{"formula": "pseudomorphic Si0.5Ge0.5 on Si(001)", "case": "Si vacancy (charge -2; 2.1 Å into the Si0.5Ge0.5 from the interface; nearest its centre are Si at 1.1 Å, Si at 2.1 Å and Ge at 2.1 Å) in a stack", "xc": "PBEsol on HSE06 geometries", "remark": "atoms' shifts narrowly missed their lab check; one small model of the interface", "defect-induced Ge 2p core-level binding-energy shift without final-state effects, for an individual atom 3.6 Å from the defect centre [eV]": -0.75, "defect-induced Si 2p core-level binding-energy shift without final-state effects, for an individual atom 3.6 Å from the defect centre [eV]": -0.23, "initial-state ΔBE(Si 2p) due to the defect (single atom, lower ΔBE of 2 site types 3.7 Å from defect center) [eV]": -0.30, "defect-induced ΔE_B(Si 2p) (initial state, one atom 3.7 Å from the defect center, higher of 2 distinct values there) [eV]": -0.24, "defect-induced Si 2p core-level binding-energy shift without final-state effects, for an individual atom 3.8 Å from the defect centre [eV]": -0.46, "initial-state contribution to the defect-induced Si 2p binding-energy shift ΔE_B, averaged over 2 atoms 3.9 Å from the defect center (algebraically lower of 2 distinct shifts at that distance) [eV]": -0.51}